Simulation summary

Calculations on BaPd6As4 in P-6m2 with r²SCAN yield an ε_2^inter(3 eV) of 10 and an ε_2^inter(5 eV) of 7.3.
With r2SCAN+rVV10, we obtain for La4SbTeS2 in Imma an ε_2^inter(0.5 eV) of 37, an ε_2^inter(0.75 eV) of 16, an ε_2^inter(1 eV) of 8.5, an ε_2^inter(1.25 eV) of 6.7, an ε_2^inter(1.5 eV) of 4.9 and an ε_2^inter(2 eV) of 3.9.
Calculations on EuFe2P2 in I4/mmm with r²SCAN yield an ε_2^inter(0.5 eV) of 46, an ε_2^inter(0.75 eV) of 35, an ε_2^inter(1 eV) of 22, an ε_2^inter(1.25 eV) of 22, an ε_2^inter(1.5 eV) of 23 and an ε_2^inter(2 eV) of 20.
With r²SCAN, we obtain for Ba2Pd6AuBi in R-3 an ε_2^inter(0.5 eV) of 67, an ε_2^inter(0.75 eV) of 46, an ε_2^inter(1 eV) of 31, an ε_2^inter(1.25 eV) of 23, an ε_2^inter(1.5 eV) of 20 and an ε_2^inter(2 eV) of 15.